DFT results

C1 Si1 (P6$_3$mc), substitutional Sn on the Si site at the Si-core 90° Shockley partial in the basal plane, 4H polytype, Burgers vector 1/3⟨1-100⟩, line along ⟨11-20⟩, glide plane (0001), core structure: glide set, with the single-period reconstruction, one defect per 12.3 Å of line by r2SCAN (remark: this method missed its lab check in Si) => defect–dislocation binding energy for q = 0, positive for attraction 0.81 eV